Simulation summary

r²SCAN gives Ba₂MgZn₄Si₃ (P4̄m2) an average Bader volume per Ba atom of 25.4 Å³, an average Bader volume per Mg atom of 8.3 Å³, an average Bader volume per Zn atom of 19.7 Å³ and an average Bader volume per Si atom of 25.3 Å³.
r2SCAN+U gives Fr₂NpO₂Br₄ (P2₁/c) an average Bader volume per Fr atom of 44.3 Å³, an average Bader volume per Np atom of 16.7 Å³, an average Bader volume per O atom of 18.3 Å³ and an average Bader volume per Br atom of 42.7 Å³.
r²SCAN predicts that V₃SbO₉ (Cc) has an average Bader volume per V atom of 7.8 Å³, an average Bader volume per Sb atom of 19.5 Å³ and an average Bader volume per O atom of 18.5 Å³.
r²SCAN predicts that Ca₂Ga₂Sn (Cmmm) has an average Bader volume per Ca atom of 14.5 Å³, an average Bader volume per Ga atom of 26.0 Å³ and an average Bader volume per Sn atom of 38.1 Å³.
r²SCAN predicts that Pd₅CuZn₂ (Pbam) has an average Bader volume per Pd atom of 15.9 Å³, an average Bader volume per Cu atom of 10.9 Å³ and an average Bader volume per Zn atom of 11.0 Å³.
r²SCAN predicts that HfFe₄P₁₂ (Im3̄) has an average Bader volume per Hf atom of 13.3 Å³, an average Bader volume per Fe atom of 9.8 Å³ and an average Bader volume per P atom of 14.7 Å³.
r²SCAN predicts that Na2BaSi2O6 (P21) has an average Bader volume per Na atom of 8.7 Å³, an average Bader volume per Ba atom of 25.2 Å³, an average Bader volume per Si atom of 2.8 Å³ and an average Bader volume per O atom of 17.7 Å³.
r2SCAN+rVV10 gives C₁₆H₁₆O₄S (P1̄) an average Bader volume per C atom of 9.2 Å³, an average Bader volume per H atom of 6.4 Å³, an average Bader volume per O atom of 14.8 Å³ and an average Bader volume per S atom of 27.2 Å³.
r²SCAN gives TiPt2Au (Pmmn) an average Bader volume per Ti atom of 9.1 Å³, an average Bader volume per Pt atom of 18.1 Å³ and an average Bader volume per Au atom of 17.2 Å³.
r²SCAN predicts that SrMg₂Ag₄ (I4/mmm) has an average Bader volume per Sr atom of 18.9 Å³, an average Bader volume per Mg atom of 7.5 Å³ and an average Bader volume per Ag atom of 28.8 Å³.
r²SCAN predicts that MnCu3Au4 (Pmma) has an average Bader volume per Mn atom of 10.5 Å³, an average Bader volume per Cu atom of 11.3 Å³ and an average Bader volume per Au atom of 18.8 Å³.
r²SCAN gives BaNi₂Zn (R3̄m) an average Bader volume per Ba atom of 29.1 Å³, an average Bader volume per Ni atom of 17.6 Å³ and an average Bader volume per Zn atom of 18.1 Å³.